First-principles data

- orthorhombic Rh₃Fe₂MnZr₆ in Cmmm: r²SCAN mean nearest-neighbour (NN) distance of iron for a coordination number of 8 2.767 Å